Calculated properties

[MACE-MPA-0 (machine-learned potential)] BaCaTi2O6 (P4/mmm): volume per atom = 12.4 A^3/atom